Computed values

r2SCAN+U run on TaMnBaO₅ (Pnma, #62) finished: formation enthalpy = -2.90 eV atom⁻¹
r2SCAN+U run on CoAgCaF₆ (Pc, #7) finished: formation enthalpy = -2.64 eV atom⁻¹
r2SCAN+rVV10 run on Fe₃CrAs₃ (C2/m, #12) finished: formation enthalpy = -0.13 eV atom⁻¹
r²SCAN run on CaBi2SiO6 (C2/c) finished: formation enthalpy = -2.25 eV atom⁻¹